First-principles data

HSEsol predicts that BiSn8Mg8Sb15 (C2) has an E_form of -0.18 eV/atom.

r2SCAN meta-GGA gives the (100) Nb5Ca2O9 surface (P4/mmm) a surface energy of 1.22 J m-2.

r2SCAN meta-GGA predicts that the (110) GaPtCu2 surface (P4/mmm) has a surface energy of 1.48 J m-2.

r²SCAN+rVV10 gives GaCuGeTe4 (I-4) an E_form of -0.21 eV/atom.

r2SCAN meta-GGA predicts that Co6Sc12Te (Im-3) has a V/N of 19.2 A^3/atom.

r2SCAN meta-GGA predicts that Hf5Sc5Ge6 (Amm2) has a theoretical bandgap energy of 0.00 eV.

HSE06 hybrid DFT predicts that ZrMgLa2O6 (P21/c) has a magnetic moment of 0.00 μ_B/atom.

r2SCAN meta-GGA gives the (110) Ni2HfSi3 surface (I4/mmm) (nonmagnetic calculation) a surface energy of 2.08 J m-2.

r2SCAN meta-GGA gives K3LaP2O8 (P21/m) an E_form of -2.83 eV/atom.

derived from HSE06, and from the study of doping limits (r²SCAN+rVV10, against HSE06's band edges) gives Sc2TeS2 (Immm) an energy difference between the n-type and p-type doping limits of 1.36 eV.

r²SCAN+rVV10 gives Zn3Hf3N (Fd-3m) a V/N of 15.0 A^3/atom.

GGA-PBEsol predicts that BaNb7O9 (P4/mmm) has a calculated density of 7.18 g cm⁻³, an energy relative to the most stable decomposition products of -4 meV per atom and a density of states at the Fermi level of 0.28 per eV per atom.

r2SCAN meta-GGA predicts that Fe4Pt5Zn (P4/mmm) has a calculated density of 15.05 g cm⁻³, an energy relative to the most stable decomposition products of 4 meV per atom, a cohesive energy E_c of 5.25 eV/atom and a density of states at the Fermi level of 0.54 per eV per atom.

r2SCAN meta-GGA predicts that Hf4NiSi (P4/mcc) (remark: the magnetic order is undecided) has a largest site-resolved magnetic moment of 0.05 Bohr magnetons, a μ_0M_s of 0.05 T and a magnitude of the spin polarisation of the Fermi-level density of states of 9 %.

r²SCAN+rVV10 gives HgAg2SiSe4 (Pmn21) a magnetic moment of 0.00 μ_B/atom.

HSE06 hybrid DFT predicts that MgSr3GeN4 (Pnna) has a theoretical E_g^dir of 2.58 eV and a theoretical E_g (with SOC) of 2.58 eV.

HSE06 with spin-orbit coupling where it matters, over all directions gives Hf2MgO5 (Cmcm) an average electron effective mass of 0.50 m_e.

r2SCAN meta-GGA gives Al3InP4 (P-43m) an incompressibility of 84 GPa.

r2SCAN meta-GGA predicts that TiAg7K24F48 (P-1) (remark: the magnetic order is undecided) has a magnetic moment of 0.11 μ_B/atom.

r²SCAN+U predicts that MnTeO3 (Pnma) has a calculated density of 5.83 g cm⁻³ and an energy relative to the most stable decomposition products of 38 meV per atom.

r2SCAN meta-GGA gives interstitial He in Hf2SnC MAX phase (P63/mmc) a binding energy of an extra helium atom to the host lattice of -3.16 eV, a relaxation volume Ω_rel of an interstitial helium atom of 6.4 Å3 and a change in total cell magnetisation on addition of one helium atom of 0.00 Bohr magnetons.

GGA-PBEsol gives GaNb4C2 (P63/mmc) an E_form of -0.59 eV/atom.

HSE06 hybrid DFT predicts that Ti2VO5 (Cmcm) has a largest site-resolved magnetic moment of 1.50 Bohr magnetons and a μ_0M_s of 0.38 T.

r2SCAN meta-GGA gives the (101) CuPd2Ca3 surface (Pnma) a surface energy of 0.64 J m-2.